DFT results

GaBNP, Ge substituting for Ga in a sheet, 1 in 8 / r²SCAN+D3(BJ) / substitution energy E_sub 1.81 eV
Hg2SeTe5Zn4 (P3m1, trigonal), Au at the Zn position (Au_Zn) (site 1 of 4), 1 out of 12 / HSE06 / substitution energy E_sub 1.72 eV
Ag3Al (C2/c, monoclinic), Au at the Ag position (Au_Ag) (next to 8 Ag and 4 Al), 1 out of 24 / MACE-MPA-0 (machine-learned potential) / substitution energy E_sub -0.40 eV
Ni2Ge (dinickel germanide) (P6_3/mmc, hexagonal), Ga at the Ge position (Ga_Ge), 1 out of 12 / SCAN (remark: doubtful: it includes the strain energy of another functional's geometry) / substitution energy E_sub -0.19 eV
Ba2NiOsO6 (Fm-3m), Y substituting for Ba, 1 in 8 / r²SCAN / substitution energy E_sub -1.31 eV
TaIrSi (#62), Bi dopant on an Ir site, 1 in every 8 substituted / r²SCAN / substitution energy E_sub 7.27 eV
Cu2LaMg6 (P4/mmm, tetragonal), Ca at the Mg position (Ca_Mg) (site 2 of 3), 1 out of 24 / HSE06 / substitution energy E_sub 0.32 eV
S2Sb4SeTe3 (P1, triclinic), Br at the Se position (Br_Se), 1 out of 4 / LDA (remark: doubtful: it includes the strain energy of another functional's geometry) / substitution energy E_sub -0.25 eV
chalcopyrite BCuS2, Sn at the B position (Sn_B), 1 out of 8 / PBEsol (remark: doubtful) / substitution energy E_sub 2.32 eV
F6RuTl (R-3, rhombohedral), Co at the Ru position (Co_Ru), 1 out of 4 / MS0 (remark: doubtful: it includes the strain energy of another functional's geometry) / substitution energy E_sub 1.58 eV
Al5W (P6_322, hexagonal), Ir at the W position (Ir_W), 1 out of 8 / optB88-vdW (remark: doubtful: it includes the strain energy of another functional's geometry) / substitution energy E_sub -0.75 eV
NiRh2Ti (P4/mmm, tetragonal), Cu at the Ni position (Cu_Ni), 1 out of 8 / LDA (remark: doubtful: it includes the strain energy of another functional's geometry) / substitution energy E_sub 0.32 eV
Al2Ga2InSb5 (Cm, monoclinic), Si at the Ga position (Si_Ga) (site 1 of 2), 1 out of 6 / HSE06 (remark: doubtful: it includes the strain energy of another functional's geometry) / substitution energy E_sub 1.83 eV
Ag3Au2 (I4/mmm, tetragonal), Ni at the Ag position (Ni_Ag) (next to 4 Ag and 8 Au), 1 out of 15 / r²SCAN / substitution energy E_sub 0.78 eV
AsSc2Te (R-3m, rhombohedral), Se at the Te position (Se_Te), 1 out of 7 / HSE06 (remark: doubtful: it includes the strain energy of another functional's geometry) / substitution energy E_sub -0.75 eV
Fe2Mg (Fd-3m, cubic), Pb at the Mg position (Pb_Mg), 1 out of 8 / AM05 (remark: doubtful: it includes the strain energy of another functional's geometry) / substitution energy E_sub 0.73 eV
Ru2CoAl3 (Fmmm), Ga substituting for Al (next to 2 Co and 6 Ru), 1 in 12 / LDA (remark: doubtful: it includes the strain energy of another functional's geometry) / substitution energy E_sub 0.65 eV
AlAsGa3N3 (Cm, monoclinic), In at the Al position (In_Al) (site 1 of 2), 1 out of 4 / r²SCAN / substitution energy E_sub 2.35 eV
Pb5CdSe3Te3 (Pmm2), Au substituting for Pb (site 3 of 5), 1 in 10 / HSE06 (remark: doubtful: it includes the strain energy of another functional's geometry) / substitution energy E_sub 1.68 eV
BiF6Ni (R-3, rhombohedral), Cd at the Ni position (Cd_Ni), 1 out of 4 / LDA (remark: doubtful: it includes the strain energy of another functional's geometry) / substitution energy E_sub -1.28 eV
Ba3MgY3Se8 (R-3m), Br substituting for Se (6-fold site), 1 in 16 / HSE06 (remark: doubtful) / substitution energy E_sub 1.54 eV
BiCuO2 (P-1, triclinic), Zn at the Cu position (Zn_Cu) (site 2 of 2), 1 out of 6 / HSE06 (remark: doubtful: it includes the strain energy of another functional's geometry) / substitution energy E_sub 0.87 eV
O9Te4 (R-3, rhombohedral), Hf at the Te position (Hf_Te) (6-fold site), 1 out of 16 / PET-OMat-S (machine-learned potential) (remark: doubtful: it includes the strain energy of another functional's geometry) / substitution energy E_sub -5.58 eV
Rh3Y7 (P6_3mc, hexagonal), Zr at the Y position (Zr_Y) (site 1 of 3), 1 out of 28 / PBEsol / substitution energy E_sub 0.29 eV